vanadium disulfide (VS2) (R3m, No. 160), uniaxial strain ∥ [1-100]: -3.6%, transverse dimensions constant; r2SCAN+D3(BJ); density of states within about 0.2 eV of the Fermi level 0.204 states/eV per atom; mean Fermi velocity 1.767 10⁵ m/s; spin polarisation near the Fermi level -61.68 %; largest spin moment on one atom 0.909 μB; energy relative to the unstrained cell 13.78 meV/atom; uniaxial stress, positive in tension -7.281 GPa
TiCo5 (Cmmm, No. 65); PET-OMat-S (machine-learned potential); formation energy -0.15 eV/atom
Al4PAsSb2 (Cm, No. 8); r2SCAN; mean distance from Al to its 4 nearest neighbours 2.549 Å
CaLaAgCu (F-43m, No. 216); PBEsol (remark: without LO-TO splitting); highest zone-center phonon frequency 173 cm-1
MgZn2Se3 (P63mc, No. 186); OFR2; mean electron effective mass 0.14 m_e
KGdPo2 (P63/mmc, No. 194); LDA+U; hole mass (harmonic mean over directions) 0.252 m_e; largest spin moment on one atom 6.906 μB
NiAl2S4 (C2/m), on the lattice of NiGa2S4; rVV10; mean distance to the nearest neighbour 2.273 Å; mean distance from the Al site to its 4 nearest neighbours 2.305 Å
Sc3AlN4 (I4/mmm), +0.5% biaxial strain in the (001) plane; HSE06; volume 10.8 Å³/atom
8H-ZnS (P63mc), at 6 GPa; r2SCAN; change in volume -6.400 %
Zr2S (P63/mmc, No. 194), uniaxial strain ∥ [0001]: +1.5%, transverse dimensions constant; HSEsol; density of states within about 0.2 eV of the Fermi level 0.331 states/eV per atom; energy relative to the unstrained cell 3.985 meV/atom; uniaxial stress, positive in tension 4.278 GPa
Ba3BrCl5 (Amm2, No. 38); PBEsol; transverse speed of sound in a polycrystal 1.669 km/s; elastic Debye temperature 181.1 K
InGa3NAs3 (Amm2, No. 38); PBEsol; lowest optical phonon at the zone centre (negative if imaginary) 34.85 cm⁻¹
YZrCu2Ga2 (P-6m2, No. 187); r2SCAN; volume 17.9 Å³/atom
Mg3Ga3Si2TaO14 (P321, No. 150); r2SCAN+D3(BJ) (remark: without LO-TO splitting); highest zone-center phonon frequency 1024 cm-1
VCrC (P3m1, No. 156); PBEsol; density of states within about 0.2 eV of the Fermi level 0.545 states/eV per atom; mean Fermi velocity 3.593 10⁵ m/s; shear modulus (Hill average) 156.8 GPa; Young's modulus (Hill average) 389.1 GPa; elastic constant C11 514.9 GPa; elastic constant C12 111.1 GPa
TiSi3C4 (Pmm2, No. 25), (001) plane strained biaxially by +1%; PBEsol; lowest optical phonon at the zone centre (negative if imaginary) 195.4 cm⁻¹; mean electronic relative permittivity 10.30; long-wavelength refractive index (mean over directions) 3.210